Calculated properties

A neutral Ni vacancy (5-fold site) in HfTiNi2Si8 (P1) (36-atom cell, from the pure elements) was studied in GGA-PBEsol, where its defect formation enthalpy ΔHf equals 1.28 eV. Cd5Se3Te2 (100) (I-4m2) (8.8 Å film) was studied in GGA-PBEsol, where its electron affinity equals 4.20 eV. A neutral vacant Zr site (site 2 of 3) in Sc3Zr5N8 (R-3m) (32-atom cell) was studied in HSE, where its DOS within ~0.4 eV of EF equals 0.181 states/eV per atom. Neutral antisite Y on the Ga sublattice in Y4Ga2O (I4/mmm) (35-atom cell, from the pure elements) was studied in GGA-PBEsol, where its defect formation enthalpy ΔHf equals 3.20 eV. Within GGA-PBEsol, a 2D sheet of MoTe2 (P-6m2) (4 layers) is found to have a harmonic mean of the directional hole effective masses of 0.659 m_0. RhPt3 (I4/mmm) was studied in GGA-PBEsol, where its E_form equals -0.01 eV per atom. A neutral vacant Ti site in Ba3Ti2O6 (I4/mmm) (44-atom cell) was studied in r²SCAN, where its DOS within ~0.4 eV of EF equals 0.270 states/eV per atom. A Pt atom occupying a Cu lattice site in Mg2CuGaS4 (I-42m) (1 in 5) was studied in HSE (remark: doubtful), where its computed largest gap near EF equals 1.605 eV. K10PdPtAg2O4 (I4/mmm) was studied in SevenNet-0 (machine-learned potential), where its atomic volume equals 30.0 A^3/atom. Within vdW-DF, a neutral H interstitial in Ag5Al3 (Cm) (32-atom cell) is found to have a DOS within ~0.4 eV of EF of 0.236 states/eV per atom. Within HSE, CaGe2O5 (P-1) is found to have a computed largest gap near EF of 4.609 eV and a computed occupied-unoccupied gap of 4.609 eV. Within HSE, a Nb atom occupying an Ir lattice site in CuNiIrS4 (Imma) (1 in 4) is found to have a ΔE_sub of -1.19 eV. Within LDA, the (100) surface of ScPtIn2 (I4/mmm) (9.0 Å film) is found to have an electron work function of 4.05 eV. Within SevenNet-0 (machine-learned potential), a neutral vacant Pt site (13-fold site) in BaSrPt8B2 (P6/mmm) (36-atom cell, from the pure elements) is found to have a defect formation enthalpy ΔHf of 1.37 eV. A neutral vacant Hf site (next to 3 C and 3 N) in Hf2Nb4CN5 (P3m1) (48-atom cell, from the pure elements) was studied in SCAN+rVV10 (remark: doubtful: it includes the strain energy of another functional's geometry), where its defect formation enthalpy ΔHf equals 4.49 eV. Ca2SnTe3 (11-20) (P-3m1) (11.1 Å film) was studied in HSE, where its electron affinity equals 3.09 eV. ZrTi6Sn3Si (R3m) was studied in OFR2, where its computed E_gap equals 0.00 eV. Within MS0, Fe6MnCo2 (R-3) is found to have a DOS within ~0.4 eV of EF of 0.611 states/eV per atom, a spin polarization P close to the Fermi level of 5.94 % and a maximum spin magnetic moment on a single atom of 2.453 μB. Within HSE, PbO2 (Pnma) (remark: doubtful: the average over energy may be far from the value at the Fermi level itself, and can even change the other way) is found to have a DOS within ~0.4 eV of EF of 0.179 states/eV per atom. BaFeO6I (11-20) (P312) (7.9 Å film) was studied in GGA-PBEsol (remark: not the ground state; doubtful: the cells may be in different spin or electronic states, so their differences needn't come from the stated change), where its maximum spin magnetic moment on a single atom equals 2.281 μB. The (110) surface of Y2Sb (Pnma) (7.6 Å film) was studied in GGA-PBEsol, where its DOS within ~0.2 eV of EF equals 1.404 states/eV per atom. Within r²SCAN, hexagonal ZrO (10-11) (5.2 Å film) is found to have an electron work function of 3.12 eV. Within HSEsol, a neutral C vacancy in Ge3Si2C (P3m1) (24-atom cell) is found to have a DOS within ~0.4 eV of EF of 0.136 states/eV per atom. Within r²SCAN, neutral antisite Ga on the Rh sublattice (14-fold site) in Sc2Rh5GaB2 (P4/mbm) (40-atom cell) is found to have a maximum change in position of a host atom of 0.090 Å.